## ScPt2CuO6 [No. 2]
DFT (r2SCAN) results
crystallographic density Dx: 8.85 g/cm^3
E_hull (compound itself excluded from the hull): 19 meV per atom
atomization energy per atom: 5.10 eV atom⁻¹

## SnF2 [No. 60], spin polarisation off
r2SCAN+rVV10 results
crystallographic density Dx: 5.28 g/cm^3
atomization energy per atom: 4.19 eV atom⁻¹
measured: SnF2 (C2/c): cohesive energy = 3.81 eV per atom (heats of formation); SnF2 (monoclinic, C2/c): density = 4.875 g/cm³ (single crystal, 293 K, X-ray)

## NiAg4Te4 [No. 14]
r2SCAN+rVV10 results
crystallographic density Dx: 8.09 g/cm^3
E_hull (compound itself excluded from the hull): 43 meV per atom
atomization energy per atom: 3.16 eV atom⁻¹
electronic density of states at the Fermi level N(EF): 0.20 per eV per atom

## TaGa2O3 [No. 6]
DFT (r2SCAN) results
crystallographic density Dx: 6.89 g/cm^3
E_hull (compound itself excluded from the hull): 92 meV per atom
atomization energy per atom: 5.70 eV atom⁻¹
electronic density of states at the Fermi level N(EF): 0.12 per eV per atom

## Ga3AuO6 [No. 127]
DFT (r2SCAN) results
crystallographic density Dx: 7.25 g/cm^3
E_hull (compound itself excluded from the hull): 128 meV per atom
atomization energy per atom: 4.37 eV atom⁻¹

## NbFeTe2 [No. 156]
DFT (r2SCAN) results
crystallographic density Dx: 6.52 g/cm^3
atomization energy per atom: 4.22 eV atom⁻¹
electronic density of states at the Fermi level N(EF): 0.175 per eV per atom

## ordered HfZrMn3In0.5Ga0.5 [No. 164]
DFT (r2SCAN) results
crystallographic density Dx: 8.34 g/cm^3
atomization energy per atom: 4.31 eV atom⁻¹
electronic density of states at the Fermi level N(EF): 0.782 per eV per atom

## WRu2O7 [No. 4]
r2SCAN+rVV10 results
crystallographic density Dx: 7.52 g/cm^3
E_hull (compound itself excluded from the hull): 32 meV per atom
atomization energy per atom: 5.82 eV atom⁻¹
electronic density of states at the Fermi level N(EF): 0.24 per eV per atom

## Ta4Si3 [No. 57]
DFT (r2SCAN) results
crystallographic density Dx: 12.08 g/cm^3
E_hull (compound itself excluded from the hull): 53 meV per atom
atomization energy per atom: 7.12 eV atom⁻¹
electronic density of states at the Fermi level N(EF): 0.27 per eV per atom

## VSnPt2Se6 [No. 11]
r2SCAN+rVV10 results
crystallographic density Dx: 7.74 g/cm^3
E_hull (compound itself excluded from the hull): 72 meV per atom
atomization energy per atom: 4.24 eV atom⁻¹
electronic density of states at the Fermi level N(EF): 0.26 per eV per atom

## In3SbS4 [P21/m]
DFT (r2SCAN) results
crystallographic density Dx: 4.71 g/cm^3
E_hull (compound itself excluded from the hull): 22 meV per atom
atomization energy per atom: 3.34 eV atom⁻¹

## V6P4O19H3F [No. 1]
r2SCAN+U results
crystallographic density Dx: 3.50 g/cm^3
E_hull (compound itself excluded from the hull): -1 meV per atom

## GeS2 [No. 137]
DFT (r2SCAN) results
crystallographic density Dx: 3.25 g/cm^3
E_hull (compound itself excluded from the hull): 40 meV per atom
atomization energy per atom: 3.62 eV atom⁻¹
measured: GeS2 (orthorhombic, Fdd2): density = 2.94 g/cm³ (single crystal); GeS2 (phase not stated): cohesive energy = 3.63 eV per atom (heats of formation)

## Ni3HgSbO8 [No. 166]
r2SCAN+U results
crystallographic density Dx: 5.61 g/cm^3
E_hull (compound itself excluded from the hull): 96 meV per atom
electronic density of states at the Fermi level N(EF): 0.16 per eV per atom

## BC3N [No. 156]
DFT (r2SCAN) results
crystallographic density Dx: 2.13 g/cm^3
E_hull (compound itself excluded from the hull): 6 meV per atom
atomization energy per atom: 7.31 eV atom⁻¹
electronic density of states at the Fermi level N(EF): 0.01 per eV per atom

## CdCaO2 [No. 166]
r2SCAN+rVV10 results
crystallographic density Dx: 5.81 g/cm^3
E_hull (compound itself excluded from the hull): 0 meV per atom
atomization energy per atom: 4.62 eV atom⁻¹

## TeS2 [No. 5]
r2SCAN+rVV10 results
crystallographic density Dx: 3.94 g/cm^3
E_hull (compound itself excluded from the hull): 52 meV per atom
atomization energy per atom: 2.83 eV atom⁻¹

## CaAlSbO4 [Pnma]
DFT (r2SCAN) results
crystallographic density Dx: 4.34 g/cm^3
atomization energy per atom: 5.45 eV atom⁻¹

## W2MoN5 [P3]
DFT (r2SCAN) results
crystallographic density Dx: 8.42 g/cm^3
atomization energy per atom: 6.13 eV atom⁻¹
electronic density of states at the Fermi level N(EF): 0.02 per eV per atom

## PtNiS2 [No. 6]
r2SCAN+rVV10 results
crystallographic density Dx: 8.10 g/cm^3
E_hull (compound itself excluded from the hull): 33 meV per atom
atomization energy per atom: 4.78 eV atom⁻¹
electronic density of states at the Fermi level N(EF): 0.13 per eV per atom

## VCaN2 [No. 166]
DFT (r2SCAN) results
crystallographic density Dx: 4.55 g/cm^3
E_hull (compound itself excluded from the hull): 201 meV per atom
atomization energy per atom: 5.28 eV atom⁻¹
electronic density of states at the Fermi level N(EF): 0.19 per eV per atom

## YCoHfN3 [Pmmn]
DFT (r2SCAN) results
crystallographic density Dx: 8.80 g/cm^3
E_hull (compound itself excluded from the hull): 7 meV per atom
atomization energy per atom: 6.32 eV atom⁻¹

## K10LaSi3O12(NO3) [R3]
DFT (r2SCAN) results
crystallographic density Dx: 2.85 g/cm^3
E_hull (compound itself excluded from the hull): 27 meV per atom
atomization energy per atom: 4.68 eV atom⁻¹

## BiPtY [No. 216]
r2SCAN+D4 results
crystallographic density Dx: 10.97 g/cm^3
E_hull (compound itself excluded from the hull): -168 meV per atom
electronic density of states at the Fermi level N(EF): 0.01 per eV per atom

## NiCo6Ta [No. 123]
DFT (r2SCAN) results
crystallographic density Dx: 10.81 g/cm^3
E_hull (compound itself excluded from the hull): 61 meV per atom
atomization energy per atom: 5.16 eV atom⁻¹
electronic density of states at the Fermi level N(EF): 0.56 per eV per atom

## LiBe2H11B2 [No. 82]
DFT (r2SCAN) results
crystallographic density Dx: 0.67 g/cm^3
E_hull (compound itself excluded from the hull): 39 meV per atom
atomization energy per atom: 3.12 eV atom⁻¹

## Ti10Mn7C2 [I4/mmm]
DFT (r2SCAN) results
crystallographic density Dx: 5.80 g/cm^3
E_hull (compound itself excluded from the hull): 12 meV per atom
atomization energy per atom: 4.77 eV atom⁻¹
electronic density of states at the Fermi level N(EF): 0.70 per eV per atom

## ScB [P3m1]
DFT (r2SCAN) results
crystallographic density Dx: 3.26 g/cm^3
E_hull (compound itself excluded from the hull): 250 meV per atom
atomization energy per atom: 5.54 eV atom⁻¹
electronic density of states at the Fermi level N(EF): 0.45 per eV per atom

## CoInF7 [C2/c]
r2SCAN+U+rVV10 results
crystallographic density Dx: 4.25 g/cm^3
E_hull (compound itself excluded from the hull): 46 meV per atom

## Pd5Ni2Ca9Li2N4 [No. 25]
DFT (r2SCAN) results
crystallographic density Dx: 4.49 g/cm^3
E_hull (compound itself excluded from the hull): 53 meV per atom
atomization energy per atom: 3.91 eV atom⁻¹
electronic density of states at the Fermi level N(EF): 0.16 per eV per atom

## TiSrO [No. 13]
DFT (r2SCAN) results
crystallographic density Dx: 4.82 g/cm^3
E_hull (compound itself excluded from the hull): 76 meV per atom
atomization energy per atom: 5.03 eV atom⁻¹
electronic density of states at the Fermi level N(EF): 0.29 per eV per atom

## CoHfSnO6 [P-1]
r2SCAN+U+rVV10 results
crystallographic density Dx: 7.24 g/cm^3
E_hull (compound itself excluded from the hull): 101 meV per atom